Task: estimate the hybrid DFT (HSE06) result for rhombohedral lead titanium bismuth selenide (Pb<sub>2</sub>TiBiSe<sub>6</sub>) [R-3].
Answer: density of states within about 0.2 eV of the Fermi level 0.405 states/eV per atom